Ti$_5$Ru in P4/mmm, no. 123
functional: SevenNet-0 (machine-learned potential)
remark: doubtful: it relaxed to a cell whose proportions differ from the given one's by over 8%
lowest Γ-point phonon frequency excluding acoustic modes (imaginary reported as negative): 61.23 cm^-1

IrAu$_2$Zn$_5$ in I4/mmm, no. 139
functional: PBEsol
lowest Γ-point phonon frequency excluding acoustic modes (imaginary reported as negative): 49.86 cm^-1